| Formula | Symmetry | System | Functional | Remark | Result |
|---|---|---|---|---|---|
| ZrRuN2 | R-3m | (11-20) surface, 6.6 Å film | PBE | - | specific surface energy 2.55 J m⁻² |
| monoclinic In2AsP | No. 8 | - | optB86b-vdW | doubtful: it includes the strain energy of another functional's geometry | formation enthalpy -0.17 eV per atom |
| orthorhombic In3GaP4 | No. 38 | - | MACE-MPA-0 (machine-learned potential) | - | formation enthalpy -0.26 eV per atom |
| ZrVS4 | P2/m | - | PBE+D3(BJ) | - | unit cell dimension a 5.558 Å; b lattice parameter 3.418 Å; lattice constant c 5.940 Å; theoretical density 3.979 g/cm^3; mean NN distance 2.414 Å; average nearest-neighbor distance around Zr (CN = 6) 2.525 Å |
| CuAu-ordered InGaSb2 | No. 115 | point defect Sb_In⁰, 32-atom cell, from the pure elements | PET-OMat-S (machine-learned potential) | - | defect formation energy 1.20 eV |
| trigonal Ga2TeSe | No. 156 | isolated sheet, 1 layer | r2SCAN | doubtful | VBM depth below vacuum 5.33 eV |
| monoclinic Pb3CdTe4 | No. 12 | (100) slab, 14.6 Å film | r2SCAN | - | calculated electronic band gap 1.05 eV |
| tetragonal Hg2Ba4CoCuO8 | No. 139 | - | WC | - | magnetization M 0.12 μB per atom |
| monoclinic TaNb3N4 | No. 8 | point defect C_N (next to 6 Nb), 1 in 12 | PBEsol | - | electronic density of states near the Fermi level (within about 0.4 eV) 0.256 states/eV per atom |
| B3NP2 | Imm2 | (100) surface, 6.0 Å film | PBEsol | - | specific surface energy 1.39 J m⁻² |
| orthorhombic TiNbO4 | No. 22 | - | PBEsol | - | atomic volume 12.1 Å^3/atom |
| orthorhombic ZrTiNiSi3 | No. 38 | - | PBEsol | - | formation enthalpy -0.61 eV per atom |
| NaH3SO5 | Cc | - | HSE06 | - | calculated electronic band gap 7.48 eV |
| cubic In3GaBr3 | No. 221 | point defect Ge_Ga, 1 in 4 | r2SCAN | - | unit cell dimension a 5.908 Å; mean dopant-site bond length (CN = 6) 2.952 Å; ΔV/V (per-atom volumes) -0.762 % |
| trigonal CrCl3 | No. 153 | isolated sheet, 1 layer | LDA | - | magnetization M 0.75 μB per atom |
| orthorhombic PbSiGeC | No. 24 | - | PBEsol | - | electronic density of states near the Fermi level (within about 0.4 eV) 0.112 states/eV per atom; energy of mixing ΔE_mix (reference states: PbSiGe2 and PbSiC2, both in space group P-4m2) 103.5 meV/atom |